Calculated properties

amorphous Ge0.48S0.47Se0.05 by r²SCAN+rVV10 (remark: a learned potential made the glass; this method failed its lab check; its conductivities tend to be low) => Allen-Feldman thermal conductivity at 300 K 0.246 W/(m K), thermal diffusivity at 300 K 0.156 mm²/s
amorphous silicon calcium oxynitride (Si0.89Ca0.11O0.72N0.78) by r²SCAN+rVV10 (remark: a learned potential made the glass; this method failed its lab check; its conductivities tend to be low) => Allen-Feldman thermal conductivity at 300 K 1.08 W/(m K), thermal diffusivity at 300 K 0.546 mm²/s
amorphous Si79Al21 oxynitride with 60% N by r²SCAN+rVV10 (remark: a learned potential made the glass; this method failed its lab check; its conductivities tend to be low) => Allen-Feldman thermal conductivity at 300 K 1.27 W/(m K), thermal diffusivity at 300 K 0.609 mm²/s
amorphous Si0.81La0.14Al0.05OxNy (N/(N+O) = 0.19) by r²SCAN+rVV10 (remark: a learned potential made the glass; this method failed its lab check; its conductivities tend to be low) => Allen-Feldman thermal conductivity at 300 K 0.845 W/(m K), thermal diffusivity at 300 K 0.443 mm²/s
amorphous Si0.74P0.26O2.13 by r²SCAN+rVV10 (remark: a learned potential made the glass; the cells have voids; this method failed its lab check; its conductivities tend to be low) => Allen-Feldman thermal conductivity at 300 K 0.823 W/(m K), thermal diffusivity at 300 K 0.488 mm²/s
amorphous Si53Ca47 oxynitride with 37% N by r²SCAN+rVV10 (remark: a learned potential made the glass; this method failed its lab check; its conductivities tend to be low) => Allen-Feldman thermal conductivity at 300 K 0.922 W/(m K), thermal diffusivity at 300 K 0.438 mm²/s
amorphous La0.74Al0.2Zr0.06O1.53 by r²SCAN+rVV10 (remark: a learned potential made the glass; this method failed its lab check; its conductivities tend to be low) => Allen-Feldman thermal conductivity at 300 K 0.742 W/(m K), thermal diffusivity at 300 K 0.344 mm²/s
amorphous Zr0.53La0.47O1.77 by r²SCAN+rVV10 (remark: a learned potential made the glass; this method failed its lab check; its conductivities tend to be low) => Allen-Feldman thermal conductivity at 300 K 0.798 W/(m K), thermal diffusivity at 300 K 0.354 mm²/s
amorphous O-Ga-Zn (28.6 at.% Ga and 14.3 at.% Zn, balance O) by r²SCAN+rVV10 (remark: a learned potential made the glass; this method failed its lab check; its conductivities tend to be low) => Allen-Feldman thermal conductivity at 300 K 0.828 W/(m K), thermal diffusivity at 300 K 0.317 mm²/s
amorphous 57.1HfO2–25Ta2O5–17.9La2O3 (mol%) by r²SCAN+rVV10 (remark: a learned potential made the glass; this method failed its lab check; its conductivities tend to be low) => Allen-Feldman thermal conductivity at 300 K 0.749 W/(m K), thermal diffusivity at 300 K 0.318 mm²/s
amorphous InSnOx (In:Sn = 67:33) by r²SCAN+rVV10 (remark: a learned potential made the glass; this method failed its lab check; its conductivities tend to be low) => Allen-Feldman thermal conductivity at 300 K 0.800 W/(m K), thermal diffusivity at 300 K 0.325 mm²/s
amorphous Si74Ba15B11 oxide by r²SCAN+rVV10 (remark: a learned potential made the glass; this method failed its lab check; its conductivities tend to be low) => Allen-Feldman thermal conductivity at 300 K 0.734 W/(m K), thermal diffusivity at 300 K 0.436 mm²/s
amorphous Se0.29Te0.25Ge0.23Sb0.23 by r²SCAN+rVV10 (remark: a learned potential made the glass; this method failed its lab check; its conductivities tend to be low) => Allen-Feldman thermal conductivity at 300 K 0.153 W/(m K), thermal diffusivity at 300 K 0.119 mm²/s
amorphous Ti0.63Hf0.37Ox by r²SCAN+rVV10 (remark: a learned potential made the glass; this method failed its lab check; its conductivities tend to be low) => Allen-Feldman thermal conductivity at 300 K 0.964 W/(m K), thermal diffusivity at 300 K 0.368 mm²/s
amorphous Ta0.57Hf0.29Al0.14O2.21 by r²SCAN+rVV10 (remark: a learned potential made the glass; this method failed its lab check; its conductivities tend to be low) => Allen-Feldman thermal conductivity at 300 K 0.708 W/(m K), thermal diffusivity at 300 K 0.306 mm²/s
amorphous silicon aluminum oxynitride (Si0.66Al0.34O0.822N0.672) by r²SCAN+rVV10 (remark: a learned potential made the glass; this method failed its lab check; its conductivities tend to be low) => Allen-Feldman thermal conductivity at 300 K 1.25 W/(m K), thermal diffusivity at 300 K 0.592 mm²/s